Computed values

formula  symmetry  case  theory  remark  result
missing O atom with H added, near the boundary of amorphous Al2O3 on amorphous InGaZn4O7  -  at a depth of 1.9 Å in amorphous Al2O3 from interface 1  HSE06  one site in one model; shallow levels aren't counted; the passivant doesn't stay bonded at the defect  charge state stable throughout the band gap of amorphous InGaZn4O7 3 e
V_O at the 180° (010) domain wall in orthorhombic Pca2_1 ZrO2  -  opposite tetragonal distortion in the two domains, polar layers in registry, Pbca at the wall, q = +2, defect at (0.25, 0.75, 0.25) in the paraelectric parent cell, 3-fold O site, areal defect density 1/(54 Å²)  HSE06 on r2SCAN+rVV10 geometries  not checked against measurements; uncorrected for its images' field, which can attract the wall  domain-wall binding energy of the defect (positive = bound) -0.002 eV; absolute difference in defect energy between the two domains 0.001 eV
the reactant complex of the gas-phase reaction Hf(N(CH3)2)4 + Si(OH)(NH2)3 → Hf(OSi(NH2)3)(N(CH3)2)3 + HN(CH3)2  -  singlet; second reactant: a molecular model of a silanol on nitride; surface modeled: silicon nitride  ωB97X-D3(BJ)  -  r(H–N) for the bond made in the reaction 1.81 angstrom; H-N Mayer bond order (bond formed by the reaction) 0.08
amorphous Si2N2O with surface coverages of 1.7 nm⁻² for NH2, 3.4 nm⁻² for OH and 3.4 nm⁻² for NH  -  reaction N-H* + MoCl5 → N-MoCl4* + HCl, 1.18 nm² surface unit cell  HSE06-D3(BJ)//r2SCAN+rVV10  not checked against measurements; its edge-sharing tetrahedra may be unusually reactive; one patch of a glass that a learned potential made; the slab has a lower form  reaction energy to the fully separated products, referenced to the separated reactants -0.59 eV
wurtzite GaN with Y on 41.7% of the cation sites  -  stress-free, one quasi-random Ga28Y20N48 cell, single domain  r2SCAN+rVV10  -  e33^clamped-ion -0.76 C/m2; relaxed-ion minus clamped-ion piezoelectric constant e33 2.83 C/m2; clamped-ion elastic stiffness constant c33 310 GPa
gas-phase electron-impact dissociative ionization SO2Br2 + e⁻ → O⁺ + SOBr2 + 2e⁻  -  -  B2GP-PLYP-D3(BJ)//ωB97X-D3(BJ)  not checked against measurements  thermodynamic threshold (T = 0 K) 17.50 eV
Hf5GaSn3  P63/mcm  r2SCAN structure  LAK + Boltzmann transport with a constant relaxation time  the same calculation in r2SCAN missed its lab check on Hall coefficients for a constant mean free path; so anisotropic that a polycrystal's value can lie far from the mean  ordinary Hall coefficient for B ∥ a and ωcτ ≪ 1 at 295 K (RH < 0 for electrons) 0.010 ×10⁻¹⁰ m³/C; ordinary Hall resistivity per unit field ρH/B at 295 K for weak B along c (negative for electron-like conduction) -2.95 ×10⁻¹⁰ m³/C; directional mean of the ordinary Hall coefficient for ωcτ ≪ 1 at 295 K (RH < 0 for electrons) -0.975 ×10⁻¹⁰ m³/C
complex of one oxygen vacancy and one added nitrogen atom near the boundary between an amorphous Al2O3 film and bixbyite-phase In2O3(001)  -  at a depth of 1.2 Å in amorphous Al2O3 from interface 1  HSE06  one site in one model  total spin moment in charge state +1 0.00 μB; closest-neighbor bond length of the N atom, to O, charge state +1 1.582 angstrom; IAO atomic charge of N for the defect in charge state +1 -0.65 e
VOCl3 adsorption complex on clean Cu(111)  -  undissociated, 1.14 molecules/nm²  vdW-DF2  -  shortest O-Cu bond length between adsorbate and surface 2.07 angstrom
boron at the symmetric [-111] tilt boundary Σ7 (321) of bcc tungsten  -  at interstitial sites, 2.66 atoms nm⁻² of solute  r2SCAN + Landauer transport  this method missed its lab check on pure metals' clean boundaries; the solute changed the boundary's structure; may not be converged  increase in resistance-area product over the clean boundary 0.17 fΩ m²; area-normalized resistance 1.34 fΩ m²; average reflection probability R 52.7 %; Landauer conductance per unit cross-sectional area 0.3920 ×10¹⁵ S/m²
the gas-phase ion-pair formation e⁻ + SeOF4 → SeF4⁺ + O⁻ + e⁻  -  -  CCSD(T)//ωB97X-D3(BJ)  not checked against measurements  thermodynamic threshold (T = 0 K) 13.06 eV
Ta5 cluster adsorbed on the clean (-111) surface of monoclinic HfO2  -  lowest-energy structure found, unreacted with the surface  rev-vdW-DF2  the same calculation in r2SCAN+rVV10 missed its lab check  E_form per atom (vs. bulk metal) 2.18 eV; average binding energy per atom of the supported cluster, free-atom reference (positive = bound) 6.08 eV
rutile-type TiO2 with 2 substitutional Al on the Ti sublattice and 1 vacancy on the O sublattice per 16-formula-unit cell  -  lowest arrangement found, (100) film at -2% biaxial strain, space group Cm, the ideal rutile cell's axes, single domain at 0 K and fixed strain  LDA  the same calculation in r2SCAN+rVV10 missed its lab check; the rutile cell can't hold a distortion that may lower it; undoped rutile TiO2 comes out much too soft  large-signal εr (E ⊥ film plane, ±1 MV/cm) 70.1; electric-field-induced polarisation at 1 MV/cm along the stiffer of the two film-normal directions 6.09 μC cm⁻²; electrostatic energy density stored at 1 MV/cm in the dielectrically stiffer direction along the film normal 2.99 J/cm³
wurtzite CdS  P63mc  C on Cd's site  DD-RSH-CAM  -  shortest C–S bond length, q = +2 1.71 angstrom; off-center distance of the C dopant, charge state +2 0.95 angstrom; shortest C–S bond length, q = +1 1.76 angstrom; off-center distance of the C dopant, charge state +1 0.88 angstrom; shortest C–S bond length, q = 0 1.75 angstrom; off-center distance of the C dopant, charge state 0 0.97 angstrom
otherwise H-covered Ge(001) with a (2×1) reconstruction  -  reaction Si2H6(g) → SiH3* + SiH3* (dissociative adsorption; SiH3 goes to the Ge atom and SiH3 to the Si atom) at the two atoms of one dimer (bare Ge and bare Si), surface cell area 2.56 nm²  RPBE//r2SCAN+rVV10  r2SCAN+rVV10 missed its lab check on barriers  activation energy with respect to the adsorbed reactant 0.55 eV; ETS relative to separated reactants 0.80 eV; reverse barrier 2.26 eV; overall kinetic barrier (largest cumulative energy climb between any state and a later one) 0.80 eV
hexagonal La2O3  P-3m1  Hf on La's site, in its lowest form at each charge  r2SCAN  not checked against measurements  V_rel (q = +1, EF = VBM) -1.5 Å3; charge-state +1 relaxation volume, Fermi level pinned to the conduction band edge -1.2 Å3; change in formation energy per unit tensile biaxial strain in the (001) plane for charge state +1 with the Fermi level at the valence band maximum 182 meV/%; lowest slope of formation energy vs. tensile strain among defect orientations, uniaxial stress along [100], charge +1, Fermi level at the valence band maximum 35 meV/%; max. dE_f/dε over orientations (uniaxial stress ∥ [100], tensile ε > 0, q = +1, EF = E_VBM) 35 meV/%
4H-SiC  -  N_i–C_i, 4H polytype, charge +1, Cs symmetry, local vibrational mode: the highest of 5  HSE06 at r2SCAN's lattice  -  harmonic frequency 1656 cm-1
wurtzite AlN with Ca on 8.33% of the cation sites and Ti on 8.33% of the cation sites  -  (0001) film at 0% biaxial strain, one quasi-random Al40Ca4Ti4N48 cell  r2SCAN+rVV10  not checked against measurements  vL along c at constant D 9.92 km/s
molecular O2 interstitial defect in a-InGaZnO4 cooled at a rate of 270 K ps⁻¹  -  charge -1, as a superoxide ion, with O bonded to no metal, and O bonded to In at 2.19 Å, In at 2.46 Å  r2SCAN  a learned potential made the glass  interatomic distance in the O–O bond 1.330 angstrom; highest harmonic wavenumber of the defect with the host atoms frozen 1155 cm-1; average Bader charge of those O atoms -0.40 e
Ru(0001) at zero adsorbate coverage  -  etch step HF(g) → F (on 3 Ru) + H (on 3 Ru) (HF breaking its H-F bond), surface unit cell of 1.01 nm²  transition-state theory on RPBE//r2SCAN+rVV10  not checked against measurements  base-10 logarithm of the forward rate per unoccupied site in s⁻¹, from the gas at 1 Torr, 25 °C -3.8; base-10 logarithm of the forward rate per unoccupied site in s⁻¹, from the gas at 1 Torr, 250 °C -0.8; base-10 logarithm of the forward rate per unoccupied site in s⁻¹, from the gas at 1 Torr, 600 °C 1.0
gaseous C2F5CN  -  name: pentafluoropropionitrile  B2GP-PLYP-D3(BJ)//ωB97X-D3(BJ)  not checked against measurements; DFT may falsely share the charge between the ion's pieces  adiabatic ionization energy (the cation is much stretched) 12.37 eV
beta-Ga2O3  No. 12  point defect As_O, charge +1, on the O site with 3 Ga at 1.84 to 1.94 Å, atom: As with 1 O at 1.94 Å and 3 Ga at 2.28 to 2.29 Å, part of the defect  r2SCAN ΔSCF  such values missed their lab check  As 3d binding energy minus that of arsenic substituting for gallium in charge state +2 -3.75 eV; initial-state contribution to the As 3d core-level shift relative to substitutional As on the Ga site in charge state +2 -3.64 eV; final-state component of the As 3d CLS (vs. As_Ga with q = +2) -0.11 eV
Mg-doped tetragonal (P42/nmc) ZrO2 with Mg on 3.12% of cation sites and compensating vacancies on 1.56% of O sites  -  in-plane cell vectors of the polar phase's (111) plane scaled by +1% biaxial strain, own orientation of lowest energy, one special quasi-random Zr31MgO63 cell  r2SCAN  not checked against measurements  ε∞ (mean) 4.97
Mg + S system (two neutral atoms in free space)  -  lowest state found, impact parameter b = 0, vs. Ecm  scalar-relativistic PBE0  not checked against measurements  classical turning point at 1000 eV 0.3878 angstrom; classical turning point at 3000 eV 0.2364 angstrom